Calculations on a 2-atom Fe cluster on monolayer MoTe2 (lowest form found, unreacted with the surface) with r2SCAN+rVV10 (remark: this method missed its lab check; an atom lies within the surface; includes the cost of raising sunken adatoms to the surface; rests on an intact structure that is metastable against reacting with the surface) yield a binding energy per atom against isolated adatoms (positive if bound) of -1.04 eV and an energy to detach one atom as an isolated adatom of -2.09 eV.
With PBEsol, we obtain for a 3-atom Sn cluster on TiN(111), with a full layer of O in the places of the next N (lowest form found, unreacted with the surface) (remark: the same calculation in r2SCAN+rVV10 missed its lab check; an idealized termination) a binding energy per atom against isolated adatoms (positive if bound) of -0.35 eV and an energy to detach one atom as an isolated adatom of -0.33 eV.
With RPBE, we obtain for a 4-atom Zn cluster on Rh(111) (lowest form found, unreacted with the surface) (remark: the same calculation in r2SCAN+rVV10 missed its lab check; a larger cell may hold a lower, longer shape) a binding energy per atom against isolated adatoms (positive if bound) of 0.06 eV, an energy to detach one atom as an isolated adatom of 0.07 eV, an energy per atom relative to the bulk metal of -0.55 eV, a binding energy per atom against free atoms (positive if bound) of 1.29 eV and an energy to split into adsorbed clusters of 2 and 2 atoms of 0.17 eV.
Calculations on an adsorbed W 2-mer on clean rutile-type TiO2(110) (lowest-energy geometry found, no chemical reaction with the support) with HSE06+D3(BJ)//r2SCAN+rVV10 (remark: the same calculation in r2SCAN+rVV10 missed its lab check; rests on an intact structure that is metastable against reacting with the surface; the program warned about an electronic state; depends on the slab's thickness) yield a binding energy per atom against isolated adatoms (positive if bound) of 1.33 eV and an energy to detach one atom as an isolated adatom of 2.67 eV.
Calculations on Cu_4 on bare Ge(100)-p(2×2) featuring buckled surface dimers, no passivation (lowest-energy geometry found, no chemical reaction with the support) with r2SCAN+rVV10 (remark: this method missed its lab check; an atom lies within the surface; includes the cost of raising sunken adatoms to the surface) yield a binding energy per atom against isolated adatoms (positive if bound) of -0.06 eV.
With rev-vdW-DF2, we obtain for the Sb_5 cluster on H-terminated 4H-SiC(0001) (one H per top-layer Si atom) (lowest-energy geometry found, no chemical reaction with the support) (remark: the same calculation in r2SCAN+rVV10 missed its lab check; rests on an intact structure that is metastable against reacting with the surface) a binding energy per atom against isolated adatoms (positive if bound) of 2.21 eV and an energy to detach one atom as an isolated adatom of 1.60 eV.
Calculations on a 3-atom W cluster on Ru(0001) covered by a full monolayer of H in fcc hollow sites (energetically lowest form found, including reactive binding to the surface) with RPBE (remark: the same calculation in r2SCAN+rVV10 missed its lab check; it reacts with the surface, and a lower structure may well be missing) yield a binding energy per atom against isolated adatoms (positive if bound) of 1.27 eV.
Calculations on a cluster of 2 Mg atoms on the clean β-Si3N4(0001) surface (lowest-energy geometry found, no chemical reaction with the support) with r2SCAN+rVV10 (remark: this method missed its lab check; the intact adatom is only metastable; the surface is metastable, as it has a lower form) yield a binding energy per atom against isolated adatoms (positive if bound) of -0.12 eV and an energy to detach one atom as an isolated adatom of -0.23 eV.
With PBEsol, we obtain for the Pt_n cluster (n = 2) on a clean wurtzite ZnO(10-10) slab (lowest-energy geometry found, no chemical reaction with the support) (remark: the same calculation in r2SCAN+rVV10 missed its lab check; the intact adatom is only metastable) a binding energy per atom against isolated adatoms (positive if bound) of 0.61 eV and an energy to detach one atom as an isolated adatom of 1.22 eV.
Calculations on Bi2 adsorbed on single-layer 1T-PtSe2 (lowest-energy geometry found, no chemical reaction with the support) with PBEsol (remark: the same calculation in r2SCAN+rVV10 missed its lab check) yield a binding energy per atom against isolated adatoms (positive if bound) of 0.99 eV, an energy to detach one atom as an isolated adatom of 1.98 eV and a binding energy per atom against free atoms (positive if bound) of 1.87 eV.
Calculations on cluster of 3 Sb atoms on Pt(111) (lowest-energy geometry found, no chemical reaction with the support) with r2SCAN+rVV10 (remark: this method missed its lab check; a larger cell may hold a lower, longer shape; the program warned about an electronic state) yield a binding energy per atom against isolated adatoms (positive if bound) of -0.33 eV, an energy to detach one atom as an isolated adatom of -0.47 eV and a binding energy per atom against free atoms (positive if bound) of 4.71 eV.
Calculations on Sb_3/ML-MoSe2 (ML = monolayer) (lowest-energy geometry found, no chemical reaction with the support) with PBEsol (remark: the same calculation in r2SCAN+rVV10 missed its lab check; a much lower form may have been missed) yield a binding energy per atom against isolated adatoms (positive if bound) of 1.87 eV, an energy to detach one atom as an isolated adatom of 2.57 eV and a binding energy per atom against free atoms (positive if bound) of 2.20 eV.
With r2SCAN+rVV10, we obtain for a 4-atom Zn cluster on bare MgO(100) (lowest form found, unreacted with the surface) (remark: this method missed its lab check) a binding energy per atom against isolated adatoms (positive if bound) of 0.32 eV, an energy to detach one atom as an isolated adatom of 0.70 eV, an energy per atom relative to the bulk metal of 1.07 eV, a binding energy per atom against free atoms (positive if bound) of 0.61 eV and an energy to split into adsorbed clusters of 2 and 2 atoms of 1.07 eV.
With r2SCAN+rVV10, we obtain for the Ru_4 cluster on α-cristobalite SiO2(101) (2.4 OSiMe3/nm², 2.4 OH/nm²) (lowest-energy geometry found, no chemical reaction with the support) (remark: this method missed its lab check; may include a change of the surface itself; an atom lies within the surface; rests on an intact structure that is metastable against reacting with the surface; the flat form isn't level) a binding energy per atom against isolated adatoms (positive if bound) of 2.22 eV, an energy to detach one atom as an isolated adatom of 3.24 eV and an energy to split into adsorbed clusters of 2 and 2 atoms of 4.41 eV.
Calculations on a 6-atom Mn cluster on Ta(110) (lowest form found, unreacted with the surface) with r2SCAN+rVV10 (remark: this method missed its lab check; its magnetic state differs between methods) yield a binding energy per atom against isolated adatoms (positive if bound) of 0.12 eV, an energy to detach one atom as an isolated adatom of 0.24 eV, a binding energy per atom against free atoms (positive if bound) of 3.57 eV, an energy to split into adsorbed clusters of 4 and 2 atoms of 0.38 eV and an energy to split into adsorbed clusters of 3 and 3 atoms of 0.35 eV.
With RPBE, we obtain for a 2-atom iridium cluster on oxygen-covered Mo(110) (1/2 monolayer, three-fold hollows, 2×1) (energetically lowest form found, including reactive binding to the surface) (remark: the same calculation in r2SCAN+rVV10 missed its lab check; may include a change of the surface itself; it reacts with the surface, and a lower structure may well be missing) a binding energy per atom against isolated adatoms (positive if bound) of 0.11 eV.
Calculations on a cluster of 6 Cu atoms on the bare GaAs(110) surface (lowest-energy geometry found, no chemical reaction with the support) with r2SCAN+rVV10 (remark: this method missed its lab check; an atom lies within the surface; the intact adatom is only metastable; a larger cell may hold a lower, longer shape; rests on an intact structure that is metastable against reacting with the surface) yield a binding energy per atom against isolated adatoms (positive if bound) of 0.70 eV.
With PBEsol, we obtain for Ag_3 on bare Si(100)-p(2×2) featuring buckled surface dimers, no passivation (lowest-energy geometry found, no chemical reaction with the support) (remark: the same calculation in r2SCAN+rVV10 missed its lab check; may include a change of the surface itself) a binding energy per atom against isolated adatoms (positive if bound) of 0.05 eV and an energy to detach one atom as an isolated adatom of 0.10 eV.
With PBEsol, we obtain for a 3-atom Re cluster on Cu(100) (lowest form found, unreacted with the surface) (remark: the same calculation in r2SCAN+rVV10 missed its lab check) a binding energy per atom against isolated adatoms (positive if bound) of 1.88 eV, an energy to detach one atom as an isolated adatom of 2.47 eV, an energy per atom relative to the bulk metal of 2.95 eV and a binding energy per atom against free atoms (positive if bound) of 5.83 eV.
With r2SCAN+rVV10, we obtain for a cluster of 5 Sb atoms on the bare TiC(100) surface (lowest-energy geometry found, no chemical reaction with the support) (remark: this method missed its lab check) a binding energy per atom against isolated adatoms (positive if bound) of 0.54 eV, an energy to detach one atom as an isolated adatom of 0.34 eV, a binding energy per atom against free atoms (positive if bound) of 3.24 eV and an energy to split into adsorbed clusters of 3 and 2 atoms of -0.03 eV.
With r2SCAN+rVV10, we obtain for Sb5 adsorbed on single-layer 1T-HfS2 (lowest-energy geometry found, no chemical reaction with the support) (remark: this method missed its lab check) a binding energy per atom against isolated adatoms (positive if bound) of 1.85 eV, an energy to detach one atom as an isolated adatom of 1.58 eV, a binding energy per atom against free atoms (positive if bound) of 2.32 eV and an energy to split into adsorbed clusters of 3 and 2 atoms of 2.32 eV.
Calculations on a 6-atom W cluster on bare C54-TiSi2(001) (lowest form found, unreacted with the surface) with RPBE (remark: the same calculation in r2SCAN+rVV10 missed its lab check; rests on an intact structure that is metastable against reacting with the surface; the thin slab distorts; the surface is metastable, as it has a lower form) yield a binding energy per atom against isolated adatoms (positive if bound) of 1.34 eV, an energy to detach one atom as an isolated adatom of 1.36 eV, an energy per atom relative to the bulk metal of 1.56 eV, a binding energy per atom against free atoms (positive if bound) of 6.09 eV, an energy to split into adsorbed clusters of 4 and 2 atoms of 1.66 eV and an energy to split into adsorbed clusters of 3 and 3 atoms of 1.97 eV.